Calculated properties

product complex of the gas-phase protolysis Rh(EtCp)(chd) + PH3 → Rh(PH2)(chd) + EtCpH, singlet; EtCpH: 1-ethylcyclopentadiene, chd: 1,3-cyclohexadiene by ωB97X-D3(BJ) → Rh-C distance (bond that the reaction breaks) 2.15 Å, Rh-C Mayer bond order (bond that the reaction breaks) 2.01, H-P distance (bond that the reaction breaks) 2.51 Å, H-P Mayer bond order (bond that the reaction breaks) 0.00, Rh-P distance (bond that the reaction forms) 2.40 Å, Rh-P Mayer bond order (bond that the reaction forms) 0.82
transition state for the gas-phase ligand-exchange reaction Rh(CH2CHCH2)3 + TiCl4 → Rh(CH2CHCH2)2Cl + Ti(CH2CHCH2)Cl3, singlet PES, step 2/2 by ωB97X-D3(BJ) → Rh-C distance (bond that the reaction breaks) 2.28 Å, Rh-C Mayer bond order (bond that the reaction breaks) 0.83, Ti-Cl distance (bond that the reaction breaks) 3.71 Å, Ti-Cl Mayer bond order (bond that the reaction breaks) 0.07, Rh-Cl distance (bond that the reaction forms) 2.43 Å, Rh-Cl Mayer bond order (bond that the reaction forms) 0.69
gas-phase protolysis of bis(ethylene)(cyclopentadienyl)rhodium(I) with PH3 to Rh(C2H4)2(PH2) + CpH by ωB97X-D3(BJ) → Rh-C distance (reacting bond in the first reactant) 2.20 Å, Rh-C Mayer bond order (reacting bond in the first reactant) 1.83, Hirshfeld charge on the Rh in the first reactant 0.37 e, H-P distance (reacting bond in the second reactant) 1.42 Å, H-P Mayer bond order (reacting bond in the second reactant) 0.98